a free-standing (100) film of 2 cation layers cut from polar orthorhombic (Pca21) ZrO2, polar axis c, with 2 H2O taken up on each face per 26 Å² cell / LDA on r²SCAN+rVV10 geometries (remark: not checked against measurements) / energy relative to the bulk monoclinic (P21/c) phase and free H2O at 0 K -344.7 meV per cation / energy of the crystal that it was cut from relative to the bulk monoclinic (P21/c) phase 40.1 meV per cation
unsupported 8-cation-layer Hf0.5Zr0.5O2 (100) slab cleaved from the tetragonal P42/nmc phase, 3.6 x 3.6 x 5.2 Å reference cell for hkl, interleaved Hf and Zr planes, top and bottom surfaces each with 1 H2O adsorbed per 37 Å² cell / PBEsol on r²SCAN+rVV10 geometries (remark: not checked against measurements; it may have no barrier to the lower form; only metastable) / energy relative to the bulk monoclinic (P21/c) phase and free H2O at 0 K 291.2 meV per cation